{"compound": "amorphous InGaZnO4 surface at a coverage of 6.9 OH per nm²", "system": "surface Ga atom (bonded to 4 O, and to N of the adsorbate; 0.7 Å below the adsorbate-free surface's top heavy atom) beside reacted ZrCp(NMe2)3 (turned into C11H24N3Zr (with H from the slab, on Ga and O)), surface coverage 0.86 nm⁻²", "method": "PBEsol ΔSCF on r²SCAN+rVV10 geometries", "remark": "its lab check passed, but had no case like this; one small patch, and a learned potential made the glass; the surface is metastable, as it has a lower form; its calibration, in a metal, may not carry over; other products may be lower", "Ga 2p3/2 core-level binding energy (CLBE, from the surface's pre-adsorption vacuum level, aligned to one measured peak) [eV]": 1121.91}